Formula, Theory, Remark, Result
P4/nmm BaZrN2(001) on P-42m AgIn5Se8(001), r2SCAN+rVV10 with HSE06 band edges, -, valence band offset ΔE_v (positive if lower in the substrate) 1.27 eV; conduction band offset ΔE_c (positive if lower in the substrate) 2.07 eV
"CuInSe2(101)/CuAlSe2(101) stack, lattice match 3", HSE06, this method missed its lab check, valence band offset ΔE_v (positive if lower in the substrate) 0.15 eV; conduction band offset ΔE_c (positive if lower in the substrate) -1.42 eV
Pnma GeSe(001) on P-1 HfZrO4(001) [baddeleyite (001)], r2SCAN+rVV10 with HSE06 band edges, -, valence band offset ΔE_v (positive if lower in the substrate) 3.42 eV; conduction band offset ΔE_c (positive if lower in the substrate) -0.62 eV
cubic LaAlO3(110)/InAs(110) stack, r2SCAN+rVV10 with HSE06 band edges, -, valence band offset ΔE_v (positive if lower in the substrate) -2.70 eV; conduction band offset ΔE_c (positive if lower in the substrate) 1.88 eV
InF3(10-14)/ZnTe(110) stack, r2SCAN+rVV10 with HSE06 band edges, -, valence band offset ΔE_v (positive if lower in the substrate) -5.37 eV; conduction band offset ΔE_c (positive if lower in the substrate) -0.97 eV
Ga2AsP(112) [zincblende (110)]/CdZnTe2(100) [zincblende (110)] stack, r2SCAN+rVV10 with HSE06 band edges, -, valence band offset ΔE_v (positive if lower in the substrate) 0.11 eV; conduction band offset ΔE_c (positive if lower in the substrate) 0.34 eV
"ZnGeAs2(100)/InGaP2(001) [zincblende (100)] stack, lattice match 3", r2SCAN+rVV10, not checked against measurements, valence band offset ΔE_v (positive if lower in the substrate) 0.44 eV; conduction band offset ΔE_c (positive if lower in the substrate) -0.35 eV
orthorhombic BaTiO3(100)/MgAl2O4(100) stack, r2SCAN+rVV10 with HSE06 band edges, -, valence band offset ΔE_v (positive if lower in the substrate) 1.70 eV; conduction band offset ΔE_c (positive if lower in the substrate) -2.06 eV
Sr3P2O8(0001)/Si(100) stack, r2SCAN+rVV10 with HSE06 band edges, -, valence band offset ΔE_v (positive if lower in the substrate) -3.23 eV; conduction band offset ΔE_c (positive if lower in the substrate) 3.19 eV
tetragonal HfO2(100)/FeSi(110) stack, r2SCAN+rVV10 with HSE06 band edges, -, valence band offset ΔE_v (positive if lower in the substrate) -3.37 eV; conduction band offset ΔE_c (positive if lower in the substrate) 1.48 eV
tetragonal PbTiO3(210)/MgO(100) stack, r2SCAN+rVV10 with HSE06 band edges, -, valence band offset ΔE_v (positive if lower in the substrate) 1.31 eV; conduction band offset ΔE_c (positive if lower in the substrate) -2.53 eV
CuBr(110)/ZnSnAs2(110) stack, r2SCAN+rVV10 with dielectric-dependent hybrid r2SCAN band edges, not checked against measurements, valence band offset ΔE_v (positive if lower in the substrate) -0.83 eV; conduction band offset ΔE_c (positive if lower in the substrate) 1.22 eV
P63/mmc InSe(0001) on P3121 Te(10-10), r2SCAN+rVV10 with HSE06 band edges, -, valence band offset ΔE_v (positive if lower in the substrate) -0.96 eV; conduction band offset ΔE_c (positive if lower in the substrate) -0.25 eV
rhombohedral LaAlO3(11-20)/YAlO3(001) stack, r2SCAN+rVV10 with HSE06 band edges, -, valence band offset ΔE_v (positive if lower in the substrate) 0.09 eV; conduction band offset ΔE_c (positive if lower in the substrate) -2.02 eV
Cu2ZnSiTe4(001)/Pb2ZrTiO6(110) [perovskite (100)] stack, r2SCAN+rVV10 with HSE06 band edges, -, valence band offset ΔE_v (positive if lower in the substrate) 1.46 eV
Ge(100)/BeO(10-10) stack, r2SCAN+rVV10 with HSE06 band edges, -, valence band offset ΔE_v (positive if lower in the substrate) 4.70 eV; conduction band offset ΔE_c (positive if lower in the substrate) -4.22 eV